| formula | space group | case | theory | remark | result |
|---|---|---|---|---|---|
| m-ZrO2 (001) slab in vacuum (P21/c, 6 cation layers) | - | (2×1) slab cell, clean, 2 Al-for-Zr substitution and 1 V_O per 54 Å² surface unit cell, dopants in the surface cation plane | PBEsol on r2SCAN+rVV10 geometries | not checked against measurements | solution energy (taking up corundum and giving off monoclinic ZrO2) 0.323 eV per Al; change on doping in the vacuum-level step (face near the dopants minus far face) 0.03 eV |
| the reaction 31 NiCp(NO)(g) + 31 SiHCl3(g) + 105 H2(g) → Ni31Si12(s) + 31 CpH(g) + 19 SiCl2(g) + 55 HCl(g) + 31 NH3(g) + 31 H2O(g) | - | - | optB88-vdW//rev-vdW-DF2 | this method missed its lab check, putting depositions too far uphill | electronic reaction energy -45.49 eV; reaction free energy with each gas at 1 bar (200 °C) -42.18 eV; reaction free energy with each gas at 1 bar (300 °C) -44.53 eV; reaction free energy with each gas at 1 bar (400 °C) -46.56 eV |
| Aurivillius-phase SrBi2Ta2O9 | Cmc2_1 | substitutional In impurity at the Bi site | r²SCAN | - | distance from the In atom to its nearest neighbour, O (charge 0) 2.14 Å; displacement of the In atom from the lattice site (charge 0) 0.26 Å; distance from the In atom to its nearest neighbour, O (charge -2) 2.46 Å; displacement of the In atom from the lattice site (charge -2) 0.31 Å |
| amorphous TiSi2O6 | - | one Ne atom, at one cell's lowest site, centred 2.75 Å from the nearest atom of the undisturbed glass, closest contact Ne to O 2.86 Å | PBE0-D3(BJ) on r2SCAN+rVV10 geometries | not checked against measurements; a learned potential made the glass; bonds of the glass change; counted from a lower form of the glass | solution energy (from the free gas, negative if bound) -0.05 eV |